Simulation summary

compound & space group & case & theory & result & measured \\
\hline
Al$_4$Ga$_3$P$_7$ & R3m, #160 & R3m-type order, 29% pairs of dissimilar atoms & GFN1-xTB (tight binding) & atomic volume 21.8 Å3/atom & - \\
baddeleyite-type TiO$_2$ & P2$_1$/c, #14 & under 8 GPa pressure & HSE06 & calculated smallest direct gap 3.819 eV & TiO2 (anatase, I41/amd) at ambient pressure: smallest direct gap 3.5 eV \\